compound	space group	system	theory	remark	result
GaP	F-43m	H_i at the 30° P-core Shockley partial, Burgers vector 1/6⟨112⟩, line along ⟨110⟩, glide plane (111), core structure: glide set, with its core atoms paired along the line, one defect per 15.4 Å of line	r2SCAN meta-GGA	this method missed its lab check in Si; includes the potential of a charged line, which depends on the cell	segregation energy to the dislocation with EF at VBM + 0.29 eV, sign chosen so that positive means attraction 0.70 eV; segregation energy to the dislocation with EF at VBM + 1 eV, sign chosen so that positive means attraction 2.12 eV
GaAs	F-43m	Ge on Ga's site at the Ga core of the 30° Shockley partial, Burgers vector 1/6⟨112⟩, line along ⟨110⟩, glide plane (111), core structure: glide set, with its core atoms paired along the line, one defect per 16.0 Å of line	dielectric-dependent r2SCAN hybrid on r2SCAN geometries	the same calculation in r2SCAN missed its lab check in Si; includes the potential of a charged line, which depends on the cell	Eb to the dislocation (q = +1, Eb > 0 attractive) 0.78 eV
AlAs	F-43m	Zn_i at the 30° As-core Shockley partial, Burgers vector 1/6⟨112⟩, line along ⟨110⟩, glide plane (111), core structure: glide set, with its core atoms paired along the line, one defect per 16.1 Å of line	HSE06 on r2SCAN geometries	the same calculation in r2SCAN missed its lab check in Si	segregation energy to the dislocation with EF at VBM + 0.68 eV, sign chosen so that positive means attraction 1.47 eV; segregation energy to the dislocation with EF at VBM + 1.34 eV, sign chosen so that positive means attraction 2.78 eV
SiC	P6₃mc	F_i at the 90° C-core Shockley partial in the basal plane, 4H polytype, Burgers vector 1/3⟨1-100⟩, line along ⟨11-20⟩, glide plane (0001), core structure: glide set, with the double-period reconstruction, one defect per 12.3 Å of line	dielectric-dependent r2SCAN hybrid on r2SCAN geometries	the same calculation in r2SCAN missed its lab check in Si	defect–dislocation interaction energy at EF = Eg/2 above the VBM, attraction counted as positive, charge 0 at the core and -1 in bulk 2.12 eV
Ta	Im-3m	Y_Ta at a ⟨100⟩-type edge dislocation, Burgers vector b = ⟨100⟩, ξ = ⟨011⟩, glide on (011), linear defect density of 1 per 9.3 Å	GGA-PBEsol	the same calculation in r2SCAN missed its lab check	Eb to the dislocation, positive if attractive 2.29 eV
GaSb	F-43m	P on Sb's site at the Ga core of the 90° Shockley partial, Burgers vector 1/6⟨112⟩, line along ⟨110⟩, glide plane (111), core structure: glide set, with the double-period reconstruction, one defect per 17.3 Å of line	dielectric-dependent r2SCAN hybrid on r2SCAN geometries	the same calculation in r2SCAN missed its lab check in Si; an electronic state is unsure	Eb to the dislocation (q = 0, Eb > 0 attractive) 0.27 eV
Ge	Fd-3m	Se on Ge's site at the Lomer edge dislocation, Burgers vector 1/2⟨110⟩, line along ⟨110⟩, glide plane (001), core structure: 5/7 ring, one defect per 16.1 Å of line	dielectric-dependent r2SCAN hybrid on r2SCAN geometries	the same calculation in r2SCAN missed its lab check in Si; may be much too strong, as the cell's other dislocations add to the shear; an electronic state is unsure; the crystal between the cell's cores is strongly sheared	Eb to the dislocation (q = +2, Eb > 0 attractive) 0.68 eV
Nb	Im-3m	Nb-site In impurity at the screw dislocation (b = 1/2⟨111⟩), b = 1/2⟨111⟩, ξ ∥ ⟨111⟩, defect repeated periodically every 8.5 Å along the line	GGA-PBEsol	the same calculation in r2SCAN missed its lab check in other metals; only the best place tried, as it's hardly bound or is repelled	Eb to the dislocation, positive if attractive -0.10 eV
Si	Fd-3m	interstitial Zr in the core of the full 60° dislocation, Burgers vector 1/2⟨110⟩, line along ⟨110⟩, glide plane (111), core structure: glide set, with a 5/7 ring and its core atoms paired along the line, one defect per 15.4 Å of line	r2SCAN meta-GGA	this method missed its lab check	Eb to the dislocation (q = 0, Eb > 0 attractive) 1.86 eV
InP	F-43m	Si_In substitutional defect in the In core of a 60° full dislocation, Burgers vector 1/2⟨110⟩, line along ⟨110⟩, glide plane (111), core structure: glide set, with a 5/7 ring and a single period, one defect per 16.7 Å of line	dielectric-dependent r2SCAN hybrid on r2SCAN geometries	the same calculation in r2SCAN missed its lab check in Si; includes the potential of a charged line, which depends on the cell	Eb to the dislocation (q = +1, Eb > 0 attractive) 0.64 eV